DFT results

We ran PBE0-D3(BJ)//ωB97X-D3(BJ) on gaseous AlMe2(NEtMe) (name: (ethylmethylamido)dimethylaluminium) (remark: not checked against measurements) and found that its ionization energy (adiabatic) is 7.41 eV. When interstitial Zn in diamond cubic Si in Fd-3m (charge +1, spin 1/2, about Td symmetry, nucleus: Si with 4 Si at 2.35 to 2.36 Å, 9.73 Å from the atom with the most spin, mean of 12 alike) is calculated with DD-PBE0 on HSE06 geometries (remark: probably depends on the cell's size), the spin density integrated over the atom's Voronoi cell is 0.004 electrons. When the gas-phase oxidative-addition pathway from Ru(CH2CHCHCH2)(CO)2 + SiH2Cl2 to Ru(CH2CHCHCH2)(SiH2Cl)Cl(CO)2 is calculated with ωB97X-D3(BJ), the Hirshfeld stockholder charge of the first reactant's ruthenium atom is 0.31 e, the R_Si–Cl (reacting bond in reactant 2) is 2.04 angstrom, the Si–Cl Mayer bond order in the second reactant (reacting bond) is 1.18 and the Hirshfeld charge at the Si center of the second reactant is 0.35 e. When decomposition of adsorbed CHCHCHCCH to adsorbed CHCHCH and adsorbed CHC on Hf/N-terminated HfN(100) is calculated with harmonic transition-state theory on rev-vdW-DF2 (remark: this method missed its lab check on barriers; the program warned about an electronic state), the log10 of the forward rate coefficient in s⁻¹ at 200 °C is 3.5, the log10 of the forward rate coefficient in s⁻¹ at 300 °C is 5.0, the log10 of the forward rate coefficient in s⁻¹ at 400 °C is 6.1 and the log10(k_rev/s⁻¹) at 300 °C, per site at unit coverages is 8.8. When an AbA-BcB-stacked bilayer of Janus WSSe (Se-W-S, bottom to top) on WSe2 (site order bottom to top, uppercase = anion, coherently strained layers) is calculated with r2SCAN+rVV10 (remark: not checked against measurements), the vertical distance between the nearest atomic planes of adjacent layers is 3.313 angstrom, the potential step (top vacuum minus bottom vacuum) is -743.5 mV, the rigid-layer shear (C) mode frequency is 13.9 cm⁻¹, the interlayer breathing mode of rigid layers is 25.1 cm⁻¹ and the bottom-to-top interlayer electron transfer Δn is 1.12 ×10¹² cm⁻². We ran DFT (PBEsol) on monoclinic (P21/c) ZrO2 with Nb on 12.5% of the cation sites and N on 6.25% of the anion sites (stress-free, one quasi-random Zr28Nb4O60N4 cell) (remark: not checked against measurements) and found that its short lattice constant of the pseudocubic cell is 5.108 angstrom, its intermediate axis length of the pseudocubic unit cell is 5.183 angstrom and its maximum pseudocubic lattice parameter is 5.291 angstrom. We ran CCSD(T)//ωB97X-D3(BJ) on the gas-phase dissociative ionization e⁻ + CHFClBr → CHClBr⁺ + F + 2 e⁻ and found that its 0 K thermochemical threshold energy is 12.76 eV. We ran DFT (r2SCAN) on an added Al atom in a-AlN (charge state q = +3, lowest-energy site per supercell, averaged over supercells) (remark: this method missed its lab check; a learned potential made the glass) and found that its shortest interatomic distance from Al is 1.85 angstrom.